[ωB97M-V//ωB97X-D3(BJ)] the gas-phase ligand exchange WOCl4 + AlH(CH3)2 → WH(O)Cl3 + Al(CH3)2Cl: Eckart tunnelling factor κ at 100 °C for the highest TS = 1, Eckart tunnelling factor κ at 200 °C for the highest TS = 1, Eckart tunnelling factor κ at 300 °C for the highest TS = 1, Eckart tunnelling factor κ at 400 °C for the highest TS = 1